Computed values

Formula; Symmetry; Functional; Result
palmierite-type Ba3Nb2O8; R-3m, #166; MS2; theoretical Eg 5.0 eV
Al1 Ni12 P3; P4/mmm, #123; DFT (r2SCAN); "volumetric mass density 8.172 g/cc; average nearest-neighbour interatomic distance 2.405 Å; a-axis lattice constant 3.473 Å; c lattice constant 13.89 Å; avg. NN distance at the P site (12 neighbors) 2.442 Å"